First-principles data

LaMnSi in P4/nmm by LDA (remark: doubtful: it includes the strain energy of another functional's geometry) -> formation energy -0.45 eV per atom
MgCdZn2Te4 in I-4m2 by HSE06 (remark: doubtful: it includes the strain energy of another functional's geometry) -> formation energy -0.44 eV per atom
Ti2NbCoSi4 in Pmmm by r2SCAN -> formation energy -0.33 eV per atom
Nb8Ni in I4/mmm by MACE-MPA-0 (machine-learned potential) -> formation energy -0.03 eV per atom
Ba2MgAs2 in Cmc21 by PET-OMat-S (machine-learned potential) -> formation energy -1.03 eV per atom
ZrAgSi2 in P4/nmm by OFR2 -> formation energy -0.36 eV per atom
Zr2PdNiCu2In2 in P-4m2 by LDA (remark: doubtful: it includes the strain energy of another functional's geometry) -> formation energy -0.44 eV per atom
ordered ScAs0.5Sb0.5 in R-3m by MACE-MPA-0 (machine-learned potential) -> formation energy -1.14 eV per atom
RbScTe2 in R-3m by HSE06 -> formation energy -1.45 eV per atom
Al3PBi2 in P4/mmm by PET-MAD-S 1.6 (machine-learned potential) -> formation energy 0.28 eV per atom
MgAu8 in I4/mmm by LAK (remark: doubtful: it includes the strain energy of another functional's geometry) -> formation energy -0.10 eV per atom
AuAgSn4 in C2/m by PBEsol -> formation energy -0.08 eV per atom
AlW8 in I4/mmm by MACE-MPA-0 (machine-learned potential) -> formation energy 0.03 eV per atom
RaAg2SiSe4 in I222 by HSE06 -> formation energy -0.91 eV per atom
Al5Ga3As6Sb2 in Cm by r2SCAN -> formation energy -0.44 eV per atom
Sb3InTe6 in R3m by r²SCAN+D3(BJ) -> formation energy -0.20 eV per atom
K2BaPtO4 in I-4m2 by SevenNet-0 (machine-learned potential) -> formation energy -1.50 eV per atom
CaLa2ZrO6 in R3 by RPA@r²SCAN -> formation energy -3.57 eV per atom
SrZrSb in I4/mmm by PBEsol -> formation energy -0.73 eV per atom
C14H24Si2 in C2/m by r²SCAN+rVV10 -> formation energy -0.14 eV per atom
La5CSe4 in I4 by BLYP -> formation energy -1.71 eV per atom
HfNbCPb in P-3m1 by PET-OMAD-S (machine-learned potential) -> formation energy -0.54 eV per atom
BeCd6S7 in R3 by PBEsol -> formation energy -0.69 eV per atom
MnFe3PtNi in Pm by vdW-DF2 (remark: doubtful: it includes the strain energy of another functional's geometry) -> formation energy 0.16 eV per atom
ordered Ta0.5Nb0.5S2 in Cm by vdW-DF-cx (remark: doubtful: it includes the strain energy of another functional's geometry) -> formation energy -1.39 eV per atom
Nb5Ta4Co in P4/mmm by PBEsol -> formation energy -0.01 eV per atom
BaCaCu8P4 in C2/m by HSE06 (remark: doubtful: it includes the strain energy of another functional's geometry) -> formation energy -0.42 eV per atom
HgSiSe in P3m1 by RPA@r²SCAN (remark: doubtful: it includes the strain energy of another functional's geometry) -> formation energy 0.10 eV per atom
In5P2As2Sb in C2 by r2SCAN -> formation energy -0.34 eV per atom
RuCo3Ni in R3m by PET-OMat-S (machine-learned potential) -> formation energy 0.12 eV per atom
Ti5Sn3 in P63/mcm by HSE06 (remark: doubtful: it includes the strain energy of another functional's geometry) -> formation energy -0.40 eV per atom
scandium(III) telluride in Fmm2 by rev-vdW-DF2 -> formation energy -1.21 eV per atom